Crystal & Case & Functional & Remark & Result \\
\hline
amorphous Si3N4 with 4.3 NH2 and 4.3 NH per nm² & reaction NH2* + pyrrole → NC4H4* + NH3, 1.16 nm² cell, gas at 10 Pa & transition-state theory on rev-vdW-DF2//r2SCAN+rVV10 & this method missed its lab check on sticking probabilities; its edge-sharing tetrahedra may be unusually reactive; one patch of a glass that a learned potential made; the slab has a lower form; with estimated vibrations & log10 of the net rate per site in s⁻¹ at 150 °C, ignoring competing reactions -11.7; log10 of the net rate per site in s⁻¹ at 250 °C, ignoring competing reactions -9.6; log10 of the net rate per site in s⁻¹ at 350 °C, ignoring competing reactions -8.1; log10 of the net rate per site in s⁻¹ at 450 °C, ignoring competing reactions -7.0 \\
a-Si$_2$N$_2$O with NH$_2$, OH and NH surface densities of 1.7, 3.4 and 3.4 nm⁻² & reaction SiCl4 → SiCl3* + Cl*, 1.18 nm² surface unit cell, gas-phase pressure of 10 Pa & transition-state theory on r2SCAN+rVV10 & this method missed its lab check on sticking probabilities; its edge-sharing tetrahedra may be unusually reactive; one patch of a glass that a learned potential made; the product can fall back, so it assumes a further step that takes 1 s; the slab has a lower form; with estimated vibrations & log10 of the net rate per site in s⁻¹ at 150 °C, ignoring competing reactions -3.1; log10 of the net rate per site in s⁻¹ at 250 °C, ignoring competing reactions -2.7; log10 of the net rate per site in s⁻¹ at 350 °C, ignoring competing reactions -3.1; log10 of the net rate per site in s⁻¹ at 450 °C, ignoring competing reactions -4.5 \\
native copper oxide modeled as Cu$_2$O(100) with 5.6 bridging OH nm⁻² & reaction TiCl4 → TiCl3* + Cl* (with one of the surface's OH pulled off it and onto the Ti, so that the unit has no bond to the surface), 1.43 nm² surface unit cell, gas-phase pressure of 10 Pa & transition-state theory on rev-vdW-DF2//r2SCAN+rVV10 & this method missed its lab check on sticking probabilities; a product has no bond to the surface, and might desorb; includes a rearrangement of the surface; the product can fall back, so it assumes a further step that takes 1 s & log10 of the net rate per site in s⁻¹ at 150 °C, ignoring competing reactions 4.2; log10 of the net rate per site in s⁻¹ at 250 °C, ignoring competing reactions 1.6; log10 of the net rate per site in s⁻¹ at 350 °C, ignoring competing reactions -0.6; log10 of the net rate per site in s⁻¹ at 450 °C, ignoring competing reactions -2.2 \\
methyl-functionalized amorphous SiO$_2$ (model of SiOCH) with 2.8 Si-CH$_3$/nm² and 1.4 OH/nm² & reaction O-H* + Ru(tmm)(CO)3 → O-Ru(CO)3(tmm·H)* (Ru(tmm)(CO)3 = tricarbonyl(trimethylenemethane)ruthenium) at a full inhibitor layer of tris(dimethylamino)(methyl)silane (bound by SiMe(NMe2)3 + H* → SiC5H15N2* + C2H7N; 0.7 per nm²), 1.45 nm² surface unit cell, gas-phase pressure of 10 Pa & transition-state theory on ωB97M-V//r2SCAN+rVV10 & not checked against measurements; one patch of a glass that a learned potential made; the product can fall back, so it assumes a further step that takes 1 s; the slab may have a lower form; with estimated vibrations & log10 of the net rate per site in s⁻¹ at 150 °C, ignoring competing reactions -17.4; log10 of the net rate per site in s⁻¹ at 250 °C, ignoring competing reactions -16.3; log10 of the net rate per site in s⁻¹ at 350 °C, ignoring competing reactions -15.9 \\
Ru(0001) (clean surface) & reaction [C4H9N]H* + HfCl4 → [C4H9N]HfCl3* + HCl at a full inhibitor layer of butylamine (bound by BuNH2 → C4H10N* + ½ H2; 2.5 per nm²), 1.57 nm² surface unit cell, gas-phase pressure of 10 Pa & transition-state theory on rev-vdW-DF2//r2SCAN+rVV10 & not checked against measurements; from a constrained structure, not a true saddle; the products lie above the transition state; the separated products may be too high; with estimated vibrations & log10 of the net rate per site in s⁻¹ at 150 °C, ignoring competing reactions -13.2; log10 of the net rate per site in s⁻¹ at 250 °C, ignoring competing reactions -10.3; log10 of the net rate per site in s⁻¹ at 350 °C, ignoring competing reactions -8.4 \\
pristine TiN(100) & reaction RuCp2 → C10H9Ru* + H* (by C-H scission, on the surface's metal atoms; RuCp2 = bis(cyclopentadienyl)ruthenium) at a full inhibitor layer of 3-hexyne (bound by hexyne → C6H9* + ½ H2; 2.8 per nm²), less one molecule per cell,, 1.78 nm² surface unit cell, gas-phase pressure of 10 Pa & transition-state theory on rev-vdW-DF2//r2SCAN+rVV10 & not checked against measurements; assumes that the H is carried off; with estimated vibrations & log10 of the net rate per site in s⁻¹ at 150 °C, ignoring competing reactions -10.6; log10 of the net rate per site in s⁻¹ at 250 °C, ignoring competing reactions -8.5; log10 of the net rate per site in s⁻¹ at 350 °C, ignoring competing reactions -7.1 \\
Mo(110) (clean surface) & reaction Ru(EtCp)2 → C14H17Ru* + H* (by C-H scission; Ru(EtCp)2 = bis(ethylcyclopentadienyl)ruthenium) at a full inhibitor layer of bis(dimethylamino)dimethylsilane (bound by SiMe2(NMe2)2 → SiC6H17N2* + ½ H2; 2.0 per nm²), 1.54 nm² surface unit cell, gas-phase pressure of 10 Pa & transition-state theory on r2SCAN+rVV10 & not checked against measurements; an unconfirmed saddle; assumes that the H is carried off; the inhibitors move aside, over an unknown barrier; with estimated vibrations & log10 of the net rate per site in s⁻¹ at 150 °C, ignoring competing reactions -2.3; log10 of the net rate per site in s⁻¹ at 250 °C, ignoring competing reactions -2.1; log10 of the net rate per site in s⁻¹ at 350 °C, ignoring competing reactions -2.0 \\
amorphous Al$_2$O$_3$ with 7.2×10¹⁴ OH/cm² & reaction O-H* + Ru(tmm)(CO)3 → O-Ru(CO)3(tmm·H)* (Ru(tmm)(CO)3 = tricarbonyl(trimethylenemethane)ruthenium) at a full inhibitor layer of acetic acid (bound by AcOH + OH* → C2H3O2* + H2O; 5.4 per nm²), less one molecule per cell,, 1.11 nm² surface unit cell, gas-phase pressure of 10 Pa & transition-state theory on rev-vdW-DF2//r2SCAN+rVV10 & not checked against measurements; one patch of a glass that a learned potential made; the product can fall back, so it assumes a further step that takes 1 s; the reference layer relaxed to a lower form; the slab has a lower form; with estimated vibrations & log10 of the net rate per site in s⁻¹ at 150 °C, ignoring competing reactions -28.9; log10 of the net rate per site in s⁻¹ at 250 °C, ignoring competing reactions -26.1; log10 of the net rate per site in s⁻¹ at 350 °C, ignoring competing reactions -24.2 \\
bare Co(0001) & reaction Ru(tmm)(CO)3 → Ru(tmm)(CO)2* + CO* (Ru(tmm)(CO)3 = tricarbonyl(trimethylenemethane)ruthenium) at a full inhibitor layer of (dimethylamino)trimethylsilane (bound by SiMe3(NMe2) → SiC5H14N* + ½ H2; 2.0 per nm²), 1.47 nm² cell, gas at 10 Pa & transition-state theory on rev-vdW-DF2//r2SCAN+rVV10 & not checked against measurements; from a constrained structure, not a true saddle; the inhibitors move aside, over an unknown barrier; the top may be a constrained point on the way into the layer; with estimated vibrations & log10 of the net rate per site in s⁻¹ at 150 °C, ignoring competing reactions -0.6; log10 of the net rate per site in s⁻¹ at 250 °C, ignoring competing reactions -0.9; log10 of the net rate per site in s⁻¹ at 350 °C, ignoring competing reactions -1.0 \\
Pt(111) (clean surface) & reaction [C4H9S]* + HfCl4 → Cl* + [C4H9S]HfCl3 at a full inhibitor layer of butanethiol (bound by BuSH → C4H9S* + ½ H2; 5.4 per nm²), 1.67 nm² surface unit cell, gas-phase pressure of 10 Pa & transition-state theory on rev-vdW-DF2//r2SCAN+rVV10 & not checked against measurements; from a constrained structure, not a true saddle; the products lie above the transition state; the separated products may be too high; with estimated vibrations & log10 of the net rate per site in s⁻¹ at 150 °C, ignoring competing reactions -20.6; log10 of the net rate per site in s⁻¹ at 250 °C, ignoring competing reactions -16.7; log10 of the net rate per site in s⁻¹ at 350 °C, ignoring competing reactions -14.1 \\
amorphous HfO2 with 6.7 OH per nm² & reaction O-H* + EtI → O-C2H5* + HI (EtI = iodoethane), 1.19 nm² cell, gas at 10 Pa & transition-state theory on HSE06-D3(BJ)//r2SCAN+rVV10 & r2SCAN+rVV10 missed its lab check on sticking probabilities; one patch of a glass that a learned potential made; the saddle may be that of another motion & log10 of the net rate per site in s⁻¹ at 150 °C, ignoring competing reactions -4.1; log10 of the net rate per site in s⁻¹ at 250 °C, ignoring competing reactions -3.4; log10 of the net rate per site in s⁻¹ at 350 °C, ignoring competing reactions -2.8; log10 of the net rate per site in s⁻¹ at 450 °C, ignoring competing reactions -2.4 \\
bare cubic TaN(100), distorted & reaction Mo(CO)6 → Mo(CO)5* + CO*, 1.54 nm² surface unit cell, gas-phase pressure of 10 Pa & transition-state theory on r2SCAN+rVV10 & this method missed its lab check on sticking probabilities; a structure isn't fully relaxed; the ideal slab's distortion is peculiar to this cell; the product can fall back, so it assumes a further step that takes 1 s; the saddle may be that of another motion & log10 of the net rate per site in s⁻¹ at 150 °C, ignoring competing reactions -4.5; log10 of the net rate per site in s⁻¹ at 250 °C, ignoring competing reactions -3.4; log10 of the net rate per site in s⁻¹ at 350 °C, ignoring competing reactions -2.7; log10 of the net rate per site in s⁻¹ at 450 °C, ignoring competing reactions -2.2 \\
amorphous Ta$_2$O$_5$ with 4.7×10¹⁴ OH/cm² & reaction O-H* + Ru(EtCp)2 → O-Ru(EtCp)* + EtCpH (Ru(EtCp)2 = bis(ethylcyclopentadienyl)ruthenium) at a full inhibitor layer of acetylacetone (enol) (bound by Hacac + OH* → C5H7O2* + H2O; 3.1 per nm²), 1.27 nm² surface unit cell, gas-phase pressure of 10 Pa & transition-state theory on ωB97M-V//r2SCAN+rVV10 & not checked against measurements; crowded by its periodic images; no saddle was found; one patch of a glass that a learned potential made; the products lie above the transition state; the slab has a lower form; with estimated vibrations & log10 of the net rate per site in s⁻¹ at 150 °C, ignoring competing reactions -16.3; log10 of the net rate per site in s⁻¹ at 250 °C, ignoring competing reactions -13.5; log10 of the net rate per site in s⁻¹ at 350 °C, ignoring competing reactions -11.6 \\
Mo native oxide, modeled as a-MoO$_3$ with 4.1 OH/nm² & reaction [C6H6N]* + HfCl4 → Cl* + [C6H6N]HfCl3 at a full inhibitor layer of aniline (bound by aniline + OH* → C6H6N* + H2O; 2.7 per nm²), 1.46 nm² surface unit cell, gas-phase pressure of 10 Pa & transition-state theory on HSE06-D3(BJ)//r2SCAN+rVV10 & not checked against measurements; from a constrained structure, not a true saddle; its electronic state is in doubt; one patch of a glass that a learned potential made; the products lie above the transition state; with estimated vibrations & log10 of the net rate per site in s⁻¹ at 150 °C, ignoring competing reactions -9.8; log10 of the net rate per site in s⁻¹ at 250 °C, ignoring competing reactions -6.1; log10 of the net rate per site in s⁻¹ at 350 °C, ignoring competing reactions -5.1 \\
hydroxylated ($\bar{1}$11) surface of monoclinic ZrO$_2$, with 4.5 bridging OH groups per nm² & reaction O-H* + Hf(MeCp)2Me2 → O-Hf(MeCp)Me2* + MeCpH (Hf(MeCp)2Me2 = dimethylbis(methylcyclopentadienyl)hafnium), 1.33 nm² surface unit cell, gas-phase pressure of 10 Pa & transition-state theory on ωB97M-V//r2SCAN+rVV10 & r2SCAN+rVV10 missed its lab check on sticking probabilities; a lower path may exist; with estimated vibrations & log10 of the net rate per site in s⁻¹ at 150 °C, ignoring competing reactions -4.2; log10 of the net rate per site in s⁻¹ at 250 °C, ignoring competing reactions -3.7; log10 of the net rate per site in s⁻¹ at 350 °C, ignoring competing reactions -3.5; log10 of the net rate per site in s⁻¹ at 450 °C, ignoring competing reactions -3.3 \\
Cu(111) (clean surface) & reaction HfCp(NMe2)3 → C11H22HfN3* + H* (by C-H scission; HfCp(NMe2)3 = (cyclopentadienyl)tris(dimethylamido)hafnium) at a full inhibitor layer of diethyl sulfide (bound by Et2S → C4H9S* + ½ H2; 2.7 per nm²), 1.48 nm² surface unit cell, gas-phase pressure of 10 Pa & transition-state theory on r2SCAN+rVV10 & not checked against measurements; a product has no bond to the surface, and might desorb; an unconfirmed saddle; assumes that the H is carried off; with estimated vibrations & log10 of the net rate per site in s⁻¹ at 150 °C, ignoring competing reactions -9.8; log10 of the net rate per site in s⁻¹ at 250 °C, ignoring competing reactions -8.5; log10 of the net rate per site in s⁻¹ at 350 °C, ignoring competing reactions -7.5 \\
bare W(110) & reaction MoCl5 → MoCl4* + Cl* at a full inhibitor layer of 1,2,4-triazole (bound by triazole → C2H3N3*; 2.7 per nm²), 1.48 nm² cell, gas at 10 Pa & transition-state theory on optB88-vdW//r2SCAN+rVV10 & not checked against measurements; an unconfirmed saddle; the inhibitors move aside, over an unknown barrier; with estimated vibrations & log10 of the net rate per site in s⁻¹ at 250 °C, ignoring competing reactions 4.1; log10 of the net rate per site in s⁻¹ at 400 °C, ignoring competing reactions 4.1; log10 of the net rate per site in s⁻¹ at 550 °C, ignoring competing reactions 4.0 \\